{"compound": "C10H24P2O4", "space_group": "C2/m", "method": "HSE06+D3(BJ)", "calculated energy band gap [eV]": 4.84}
{"compound": "Ca3V2O7", "space_group": "I4/mmm", "method": "PET-MAD-S 1.6 (machine-learned potential)", "atomic volume [Å³ per atom]": 11.3}
{"compound": "zincblende gallium mononitride", "space_group": "F-43m", "system": "under uniaxial strain of -0.8% in the [110] direction", "method": "MACE-MPA-0 (machine-learned potential)", "strain energy per atom [meV per atom]": 0.586, "uniaxial stress (tension positive) [GPa]": -2.010}
{"compound": "InCu2AgPd2", "space_group": "P-6m2", "system": "12 GPa", "method": "PBEsol", "electronic density of states near the Fermi level (within about 0.2 eV) [states/eV per atom]": 0.346}
{"compound": "CuNiO2", "space_group": "I4122", "system": "+1% biaxial strain in the (100) plane", "method": "PET-MAD-S 1.6 (machine-learned potential)", "strain energy per atom [meV per atom]": 1.658, "mean in-plane stress (negative in compression) [GPa]": 2.450}
{"compound": "Ti6C3N2", "space_group": "C2/m", "system": "ε_biax = -2% in the (010) plane", "method": "r2SCAN", "atomic volume [Å³ per atom]": 10.5}
{"compound": "TiAl3-type Pt3V", "system": "AFM stacking of FM (110) layers", "method": "r2SCAN", "calculated energy band gap [eV]": 0.00}
{"compound": "C14H16Cu2N8S4", "space_group": "P-1", "system": "1.5 GPa", "method": "PBEsol+DMFT", "remark": "doubtful: the differences between the cells may be largely numerical noise or rounding", "quasiparticle mass enhancement factor m*/mb": 1.061}